Formula & System & Theory & Result \\
\hline
first-formed intermediate en route to Si-N bond rupture when H$_3$PO$_4$ attacks Si(NH$_2$)$_3$-NH$_2$ (a cluster representing silicon nitride) in water & 3 further explicit waters, etchant at 1 mol/L, associative path; at this point: adduct & ωB97M-V/SMD//B3LYP-D4 & WBI(Si–N_leaving) 0.85; intrinsic atomic orbital (IAO) charge on the Si center 1.74 e; net atomic charge of the leaving N from IAO population analysis -1.04 e; Wiberg bond index (WBI) for the new Si-O bond 0.62 \\
second intermediate in the aqueous cleavage of the Si-N bond of Si(NHSiH3)2(OH)-NHSiH3 (a cluster model of silicon nitride) by water (helped by NH4⁺) & 3 further explicit waters, etchant at 1 mol/L, associative path; at this point: adduct & ωB97M-V/SMD//B3LYP-D4 & WBI(Si–N_leaving) 0.34; intrinsic atomic orbital (IAO) charge on the Si center 1.76 e; net atomic charge of the leaving N from IAO population analysis -0.94 e \\
the third intermediate in the aqueous cleavage of the Si-N bond of Si(NH2)3-N(SiH3)2 (a cluster model of silicon nitride) by two HF & 3 further explicit waters, etchant at 1 mol/L, its parts already together, associative path; at this point: adduct & ωB97M-V/SMD//B3LYP-D4 & WBI(Si–N_leaving) 0.60; intrinsic atomic orbital (IAO) charge on the Si center 1.79 e; net atomic charge of the leaving N from IAO population analysis -1.32 e \\
the intermediate in the aqueous cleavage of the Si-N bond of Si(CH3)(OH)2-NHSiH3 (a cluster model of SiCN) by water & 3 further explicit waters, in pure water, associative path; at this point: adduct & ωB97M-V/SMD//B3LYP-D4 & WBI(Si–N_leaving) 0.41; intrinsic atomic orbital (IAO) charge on the Si center 1.75 e; net atomic charge of the leaving N from IAO population analysis -0.93 e \\
TS2 (Si–N hydrolysis assisted by H$_2$SO$_4$, Si nitride model cluster Si(NH$_2$)$_3$-NH$_2$, aqueous phase) & 3 further explicit waters, etchant at 1 mol/L, its parts already together, associative path; at this point: H transfer & ωB97M-V/SMD//B3LYP-D4 & WBI(Si–N_leaving) 0.42; intrinsic atomic orbital (IAO) charge on the Si center 1.74 e; net atomic charge of the leaving N from IAO population analysis -0.77 e \\
the fifth intermediate in the aqueous cleavage of the Si-N bond of Si(NH2)3-NHSiH3 (a cluster model of silicon nitride) by two HF & 3 further explicit waters, etchant at 1 mol/L, its parts already together, associative path; at this point: adduct & ωB97M-V/SMD//B3LYP-D4 & WBI(Si–N_leaving) 0.43; intrinsic atomic orbital (IAO) charge on the Si center 1.80 e; net atomic charge of the leaving N from IAO population analysis -0.92 e \\
first intermediate in the aqueous cleavage of the Si-N bond of SiF3-NHSiH3 (a cluster model of silicon nitride) by water (helped by F⁻) & 3 further explicit waters, etchant at 1 mol/L, associative path; at this point: adduct & ωB97M-V/SMD//B3LYP-D4 & WBI(Si–N_leaving) 0.75; intrinsic atomic orbital (IAO) charge on the Si center 2.00 e; net atomic charge of the leaving N from IAO population analysis -1.19 e \\
the second transition state in the aqueous cleavage of the Si-N bond of Si(NH2)2F-NHSiH3 (a cluster model of silicon nitride) by H2F3⁻ & 3 further explicit waters, etchant at 1 mol/L, associative path; at this point: H transfer & ωB97M-V/SMD//B3LYP-D4 & WBI(Si–N_leaving) 0.80; intrinsic atomic orbital (IAO) charge on the Si center 1.88 e; net atomic charge of the leaving N from IAO population analysis -1.19 e \\
second transition state in the aqueous cleavage of the Si-N bond of Si(OSiH3)2(NH2)-NHSiH3 (a cluster model of silicon oxynitride) by water (helped by H3PO4) & 3 further explicit waters, etchant at 1 mol/L, associative path; at this point: H transfer & ωB97M-V/SMD//B3LYP-D4 & WBI(Si–N_leaving) 0.63; intrinsic atomic orbital (IAO) charge on the Si center 1.82 e; net atomic charge of the leaving N from IAO population analysis -1.06 e \\
third intermediate in the aqueous cleavage of the Si-N bond of Si(OH)3-NH2 (a cluster model of silicon nitride) by OH⁻ with N(CH3)4⁺ & 3 further explicit waters, etchant at 1 mol/L, its parts already together, associative path; at this point: adduct & ωB97M-V/SMD//B3LYP-D4 & WBI(Si–N_leaving) 0.35; intrinsic atomic orbital (IAO) charge on the Si center 1.82 e; net atomic charge of the leaving N from IAO population analysis -0.76 e \\
first intermediate of Si-N bond cleavage by OH⁻ in the silicon nitride cluster model Si(NH$_2$)$_2$F-NHSiH$_3$ in aqueous solution & 3 further explicit waters, etchant at 1 mol/L, associative path; at this point: adduct & ωB97M-V/SMD//B3LYP-D4 & WBI(Si–N_leaving) 0.72; intrinsic atomic orbital (IAO) charge on the Si center 1.78 e; net atomic charge of the leaving N from IAO population analysis -1.18 e; Wiberg bond index (WBI) for the new Si-O bond 0.54 \\
second intermediate in the aqueous cleavage of the Si-N bond of SiH(NH2)2-NHSiH3 (a cluster model of hydrogen-rich nitride or polysilazane) by acid hydrolysis with H3O⁺ & 3 further explicit waters, etchant at 1 mol/L, associative path; at this point: adduct & ωB97M-V/SMD//B3LYP-D4 & WBI(Si–N_leaving) 0.70; intrinsic atomic orbital (IAO) charge on the Si center 1.51 e; net atomic charge of the leaving N from IAO population analysis -1.14 e; Wiberg bond index (WBI) for the new Si-O bond 0.56 \\
first transition state for Si-N bond cleavage in the silicon nitride cluster model Si(OH)$_2$F-NHSiH$_3$ by H$_3$PO$_4$ in water & 3 further explicit waters, etchant at 1 mol/L, associative path; at this point: Si-O forms & ωB97M-V/SMD//B3LYP-D4 & WBI(Si–N_leaving) 0.79; intrinsic atomic orbital (IAO) charge on the Si center 1.91 e; net atomic charge of the leaving N from IAO population analysis -1.20 e; Wiberg index for the partially formed Si-O bond 0.20 \\
third intermediate in the aqueous cleavage of the Si-N bond of Si(NH2)2F-NHSiH3 (a cluster model of silicon nitride) by F⁻ & 6 further explicit waters, etchant at 1 mol/L, associative path; at this point: adduct & ωB97M-V/SMD//B3LYP-D4 & WBI(Si–N_leaving) 0.75; intrinsic atomic orbital (IAO) charge on the Si center 1.80 e; net atomic charge of the leaving N from IAO population analysis -1.18 e; Wiberg bond index (WBI) for the new Si-O bond 0.70 \\
first intermediate in the aqueous cleavage of the Si-N bond of Si(NH2)3-NHCH3 (a cluster model of SiCN) by acid hydrolysis with H3O⁺ & 3 further explicit waters, etchant at 1 mol/L, associative path; at this point: adduct & ωB97M-V/SMD//B3LYP-D4 & WBI(Si–N_leaving) 0.45; intrinsic atomic orbital (IAO) charge on the Si center 1.71 e; net atomic charge of the leaving N from IAO population analysis -0.62 e; Wiberg bond index (WBI) for the new Si-O bond 0.38 \\
TS3 for NH$_3$-assisted Si–N hydrolysis of Si(NH$_2$)$_3$-NH$_2$ (Si3N4 cluster model) in water & 3 further explicit waters, etchant at 1 mol/L, associative path; at this point: Si-N breaks & ωB97M-V/SMD//B3LYP-D4 & WBI(Si–N_leaving) 0.20; intrinsic atomic orbital (IAO) charge on the Si center 1.76 e; net atomic charge of the leaving N from IAO population analysis -0.82 e \\
the second transition state in the aqueous cleavage of the Si-N bond of SiH2(NH2)-NHSiH3 (a cluster model of hydrogen-rich nitride or polysilazane) by HF2⁻ & 3 further explicit waters, etchant at 1 mol/L, associative path; at this point: Si-F forms & ωB97M-V/SMD//B3LYP-D4 & WBI(Si–N_leaving) 0.73; intrinsic atomic orbital (IAO) charge on the Si center 1.29 e; net atomic charge of the leaving N from IAO population analysis -1.20 e; Wiberg index for the partially formed Si-F bond 0.14 \\
first intermediate in the aqueous cleavage of the Si-N bond of Si(OH)2-NH in the ring Si(OH)2NH(SiH2NH)2 (a cluster model of silicon nitride) by water (helped by H3PO4) & 3 further explicit waters, etchant at 1 mol/L, associative path; at this point: adduct & ωB97M-V/SMD//B3LYP-D4 & WBI(Si–N_leaving) 0.75; intrinsic atomic orbital (IAO) charge on the Si center 1.80 e; net atomic charge of the leaving N from IAO population analysis -1.20 e \\
first intermediate in the aqueous cleavage of the Si-N bond of Si(OH)3-NH2 (a cluster model of silicon nitride) by water & 6 further explicit waters, in pure water, associative path; at this point: adduct & ωB97M-V/SMD//B3LYP-D4 & WBI(Si–N_leaving) 0.43; intrinsic atomic orbital (IAO) charge on the Si center 1.83 e; net atomic charge of the leaving N from IAO population analysis -0.77 e \\
the second transition state in the aqueous cleavage of the Si-N bond of Si(OH)3-NHSi(OH)3 (a cluster model of silicon nitride) by H3PO4 & 3 further explicit waters, etchant at 1 mol/L, associative path; at this point: Si-N breaks & ωB97M-V/SMD//B3LYP-D4 & WBI(Si–N_leaving) 0.27; intrinsic atomic orbital (IAO) charge on the Si center 1.89 e; net atomic charge of the leaving N from IAO population analysis -0.99 e \\
the first intermediate in the aqueous cleavage of the Si-N bond of Si(NH2)2F-NHSiH3 (a cluster model of silicon nitride) by HF with H3PO4 & 3 further explicit waters, etchant at 1 mol/L, its parts already together, associative path; at this point: adduct & ωB97M-V/SMD//B3LYP-D4 & WBI(Si–N_leaving) 0.81; intrinsic atomic orbital (IAO) charge on the Si center 1.87 e; net atomic charge of the leaving N from IAO population analysis -1.18 e \\
second intermediate in the aqueous cleavage of the Si-N bond of Si(NH2)3-NH2 (a cluster model of silicon nitride) by H3PO4 with H3O⁺ & 3 further explicit waters, etchant at 1 mol/L, its parts already together, associative path; at this point: adduct & ωB97M-V/SMD//B3LYP-D4 & WBI(Si–N_leaving) 0.77; intrinsic atomic orbital (IAO) charge on the Si center 1.74 e; net atomic charge of the leaving N from IAO population analysis -0.99 e; Wiberg bond index (WBI) for the new Si-O bond 0.43 \\
third intermediate in the aqueous cleavage of the Si-N bond of Si(NHSiH3)2(OH)-NHSiH3 (a cluster model of silicon nitride) by water (helped by H2SO4) & 3 further explicit waters, etchant at 1 mol/L, its parts already together, associative path; at this point: adduct & ωB97M-V/SMD//B3LYP-D4 & WBI(Si–N_leaving) 0.40; intrinsic atomic orbital (IAO) charge on the Si center 1.78 e; net atomic charge of the leaving N from IAO population analysis -0.93 e \\
fifth transition state in the aqueous cleavage of the Si-N bond of SiF3-NHSiH3 (a cluster model of silicon nitride) by water (helped by F⁻) & 3 further explicit waters, etchant at 1 mol/L, associative path; at this point: Si-O forms & ωB97M-V/SMD//B3LYP-D4 & WBI(Si–N_leaving) 0.47; intrinsic atomic orbital (IAO) charge on the Si center 1.98 e; net atomic charge of the leaving N from IAO population analysis -0.95 e; Wiberg index for the partially formed Si-O bond 0.07 \\